r²SCAN gives Li2Co12Ni7 in P-6 a net spin moment of 1.23 μB/atom.
HSE06+D3 predicts that InSbO$_2$S in Pnma has a net spin moment of 0.00 μB/atom.
r²SCAN predicts that CsZr$_2$N$_3$ in P-3m1 has a net spin moment of 0.00 μB/atom.
r2SCAN+rVV10 predicts that Ba$_3$AlN$_3$ in P2$_1$/c has a net spin moment of 0.00 μB/atom.
r²SCAN gives Li2Ca6Mg3ZrS12 in C2/m a net spin moment of 0.00 μB/atom.
r²SCAN predicts that LuO(OH) (lutetium oxyhydroxide) in Pnma has a net spin moment of 0.00 μB/atom.
r2SCAN+rVV10 gives Re3Si4Te3 in Im-3m a net spin moment of 0.00 μB/atom.
r²SCAN gives Sr$_2$ScHf$_2$ON$_4$ in R3m a net spin moment of 0.00 μB/atom.
r²SCAN predicts that Li$_7$YZr$_2$N$_6$ in P-31m has a net spin moment of 0.00 μB/atom.
PBEsol gives Ca$_2$NiSi$_3$ in Fddd a net spin moment of 0.00 μB/atom.
HSE06 gives Sr3AlO4F in I4/mcm a net spin moment of 0.00 μB/atom.
r²SCAN predicts that NiGeAs in Pmn2$_1$ has a net spin moment of 0.00 μB/atom.
r²SCAN gives Co5Si in P-3m1 a net spin moment of 1.43 μB/atom.
r²SCAN gives Mg$_{12}$Zn$_7$Al$_2$ in P3 a net spin moment of 0.00 μB/atom.
r²SCAN gives LiTaB$_3$ in R-3m a net spin moment of 0.00 μB/atom.
r²SCAN gives Sc$_2$Te$_3$ (scandium(III) telluride) in C2/m a net spin moment of 0.00 μB/atom.